DFT results

[DFT (LDA)] Ti₃Nb₂N₅ (R-3m, #166): lattice constant a = 2.991 Å, unit-cell parameter c = 37.20 Å, crystal density = 6.905 g/cm3, average nearest-neighbour interatomic distance = 2.109 Å, shortest N–neighbor distance in the first coordination shell = 2.087 Å, maximum first-shell bond length around nitrogen = 2.178 Å
[DFT-PBEsol] Zr₄Co₂In₅ (P2/m, #10): lattice constant a = 7.434 Å, length of lattice vector b = 3.254 Å, unit-cell parameter c = 8.955 Å, crystal density = 8.131 g/cm3, average nearest-neighbour interatomic distance = 2.685 Å, β (conventional cell) = 94.89 degrees
[DFT-PBEsol] Ta₂CuAl (Pmmm, #47): lattice constant a = 2.814 Å, length of lattice vector b = 3.977 Å, unit-cell parameter c = 5.532 Å, crystal density = 12.14 g/cm3, average nearest-neighbour interatomic distance = 2.749 Å
[DFT-PBE] Sc2InAlO6 (R3): lattice constant a = 5.278 Å, unit-cell parameter c = 14.15 Å, crystal density = 4.780 g/cm3, average nearest-neighbour interatomic distance = 1.997 Å
[DFT (r2SCAN)] Al₂ZrO₅ (Cmcm, #63), (001)-plane biaxial strain: +1%: lattice constant a = 3.669 Å, length of lattice vector b = 9.630 Å, unit-cell parameter c = 10.19 Å, crystal density = 4.155 g/cm3, average nearest-neighbour interatomic distance = 1.894 Å, shortest Al–neighbor distance in the first coordination shell = 1.825 Å
[rev-vdW-DF2] Cd₂Bi₂Te₅ (P-3m1, #164), uniaxial strain ε = -0.75% along [1-100]: lattice constant a = 4.503 Å, unit-cell parameter c = 17.17 Å, crystal density = 7.017 g/cm3, average nearest-neighbour interatomic distance = 2.982 Å, shortest Cd–neighbor distance in the first coordination shell = 2.772 Å, maximum first-shell bond length around cadmium = 2.773 Å
[DFT-PBEsol] MnFe2Al (I4/mmm): lattice constant a = 3.974 Å, unit-cell parameter c = 5.610 Å, crystal density = 7.258 g/cm3, average nearest-neighbour interatomic distance = 2.432 Å
[DFT-PBEsol] Ta2WCN2 (Amm2), +1.6% biaxial strain in the (100) plane: lattice constant a = 2.839 Å, length of lattice vector b = 8.924 Å, unit-cell parameter c = 5.140 Å, crystal density = 14.94 g/cm3, average nearest-neighbour interatomic distance = 2.214 Å, shortest N–neighbor distance in the first coordination shell = 2.220 Å
[DFT (r2SCAN)] Zr₂WMo₃N₆ (P3m1, #156): lattice constant a = 2.920 Å, unit-cell parameter c = 17.43 Å, crystal density = 9.529 g/cm3, average nearest-neighbour interatomic distance = 2.195 Å, shortest N–neighbor distance in the first coordination shell = 2.167 Å, maximum first-shell bond length around nitrogen = 2.328 Å
[rev-vdW-DF2] Pd₂Se₃S (P2₁, #4), uniaxial strain ε = -1% along [010]: lattice constant a = 5.767 Å, length of lattice vector b = 5.816 Å, unit-cell parameter c = 7.492 Å, crystal density = 6.368 g/cm3, average nearest-neighbour interatomic distance = 2.353 Å, shortest S–neighbor distance in the first coordination shell = 2.278 Å
[DFT (LDA)] Zn3CTe (Pmmm), at 4 GPa: lattice constant a = 3.279 Å, length of lattice vector b = 3.786 Å, unit-cell parameter c = 6.333 Å, crystal density = 7.092 g/cm3, average nearest-neighbour interatomic distance = 2.126 Å, shortest Te–neighbor distance in the first coordination shell = 2.659 Å
[DFT-PBEsol] KVO₂ (P4/mmm, #123): lattice constant a = 3.334 Å, unit-cell parameter c = 4.466 Å, crystal density = 4.081 g/cm3, average nearest-neighbour interatomic distance = 2.233 Å
[PBE+D3(BJ)] NbWS₄ (P-6m2, #187), (0001)-plane biaxial strain: +3%: lattice constant a = 3.324 Å, unit-cell parameter c = 11.93 Å, crystal density = 5.892 g/cm3, average nearest-neighbour interatomic distance = 2.459 Å, shortest W–neighbor distance in the first coordination shell = 2.445 Å, maximum first-shell bond length around tungsten = 2.445 Å
[DFT-PBEsol] MnTe (P6₃/mmc, #194): lattice constant a = 3.988 Å, unit-cell parameter c = 6.240 Å, crystal density = 7.053 g/cm3, average nearest-neighbour interatomic distance = 2.781 Å; vs expt.: a = 4.14 Å (hP4), density 6 g/cm³ (hexagonal, 298 K)
[DFT-PBEsol] TiSi3C4 (P3m1), at 4.5 GPa: lattice constant a = 3.098 Å, unit-cell parameter c = 20.59 Å, crystal density = 3.496 g/cm3, average nearest-neighbour interatomic distance = 1.895 Å, shortest Ti–neighbor distance in the first coordination shell = 1.950 Å, maximum first-shell bond length around titanium = 2.056 Å
[DFT-PBEsol] FePtNi (P3m1, #156), (0001)-plane biaxial strain: +1%: lattice constant a = 2.667 Å, unit-cell parameter c = 6.205 Å, crystal density = 13.45 g/cm3, average nearest-neighbour interatomic distance = 2.507 Å, shortest Ni–neighbor distance in the first coordination shell = 2.442 Å, maximum first-shell bond length around nickel = 2.667 Å
[DFT-PBEsol] GaAlO₃ (R3c, #161), 10 GPa: lattice constant a = 4.828 Å, unit-cell parameter c = 12.99 Å, crystal density = 5.497 g/cm3, average nearest-neighbour interatomic distance = 1.859 Å, shortest Ga–neighbor distance in the first coordination shell = 1.892 Å, maximum first-shell bond length around gallium = 2.068 Å
[DFT-PBEsol] SiS₂ (Pa-3, #205): lattice constant a = 5.691 Å, crystal density = 3.323 g/cm3, average nearest-neighbour interatomic distance = 2.328 Å; vs expt.: SiS2 (orthorhombic, Ibam): density 2.04 g/cm³
[DFT-PBE] TiOHCl (Pmm2, #25): lattice constant a = 3.040 Å, length of lattice vector b = 3.084 Å, unit-cell parameter c = 5.545 Å, crystal density = 3.204 g/cm3, average nearest-neighbour interatomic distance = 1.674 Å
[DFT-PBEsol] Na4Cr4PAs3 (Pmm2), +2.4% uniaxial strain along [001]: lattice constant a = 4.015 Å, length of lattice vector b = 8.030 Å, unit-cell parameter c = 6.937 Å, crystal density = 4.126 g/cm3, average nearest-neighbour interatomic distance = 2.599 Å, shortest Na–neighbor distance in the first coordination shell = 3.044 Å
[PBE+U] PbCu3Cr4O12 (R-3): lattice constant a = 10.54 Å, unit-cell parameter c = 6.422 Å
[PBE+U] K₂FeSi₂O₆ (C222₁, #20): lattice constant a = 6.610 Å, length of lattice vector b = 9.996 Å, unit-cell parameter c = 10.38 Å
[DFT-PBE] zinc blende GaBi, 1 GPa: lattice constant a = 6.396 Å, crystal density = 7.075 g/cm3, average nearest-neighbour interatomic distance = 2.770 Å, shortest Bi–neighbor distance in the first coordination shell = 2.770 Å, maximum first-shell bond length around bismuth = 2.770 Å, volume strain ε_V = -2.590 %
[DFT (r2SCAN)] Bi₂RuFeO₆ (C2/m, #12), 1.5 GPa: lattice constant a = 5.883 Å, length of lattice vector b = 5.420 Å, unit-cell parameter c = 7.877 Å, crystal density = 8.871 g/cm3, average nearest-neighbour interatomic distance = 2.025 Å, shortest Fe–neighbor distance in the first coordination shell = 1.964 Å